crystal & symmetry & system & functional & remark & result \\
\hline
SrCdZnSi2 & I-4m2 & - & SevenNet-l3i5 (machine-learned potential) & without LO-TO splitting & highest zone-center phonon frequency 393 cm⁻¹ \\
Sc$_{2}$WN$_{4}$ (scandium tungsten nitride) & No. 70 & - & r²SCAN+D3(BJ) & - & lowest optical phonon at the zone centre (negative if imaginary) 71.79 cm⁻¹ \\
Pb$_{4}$SSe$_{2}$Te & No. 12 & - & DFT-PBEsol & - & lowest optical phonon at the zone centre (negative if imaginary) 32.41 cm⁻¹ \\
Sr$_{4}$MgS$_{5}$ (strontium magnesium sulfide) & No. 139 & - & PET-MAD-S 1.6 (machine-learned potential) & - & bulk modulus 54 GPa \\
CsRbCd$_{2}$P$_{2}$ (cesium rubidium cadmium phosphide) & No. 99 & - & PET-MAD-S 1.6+D3(BJ) (machine-learned potential) & - & bulk modulus 28 GPa \\
In$_{4}$AsPBi$_{2}$ & No. 82 & +1.5% (001) biaxial strain & DFT (r2SCAN) & - & volume 32.7 Å³ per atom \\
Pt3Se4Te2 & P3m1 & -0.8% uniaxial strain along [11-20] & r²SCAN+rVV10 & - & calculated band gap 0.00 eV \\
LiBrF$_{4}$ & No. 82 & - & HSE12 & - & calculated band gap 5.81 eV \\